Calculated properties

| compound | space group | method | shear modulus μ [GPa] | elastic modulus [GPa] |
|---|---|---|---|---|
| Ni₂La₃Si₃ | Cmcm | r2SCAN | 25 | 67 |
| SnMnCaO₄ | Imma | r²SCAN+U | 35 | 97 |
| VBaTeO₆ | P3̄1c | r²SCAN+U | 41 | 108 |
| Ir₄HfY₃ | P4/mmm | r2SCAN | 49 | 133 |
| CoTa2O6 | P42/mnm | r²SCAN+U | 91 | 238 |
| ordered Mg₀.₂₅Hg₀.₅Cd₀.₂₅Te | I4̄2m | r2SCAN | 14 | 37 |
| SnCu₂Tl₂Te₄ | Fmm2 | r²SCAN+rVV10 | 18 | 45 |
| ordered W₀.₈₇₅Mo₀.₁₂₅Se₂ | P6̄m2 | r²SCAN+rVV10 | 38 | 91 |